crystal, symmetry, functional, remark, highest-frequency Γ mode without LO–TO splitting [cm⁻¹]
Ca6HfO8, "Fm-3m, cubic", r2SCAN+D3(BJ), without LO-TO splitting, 621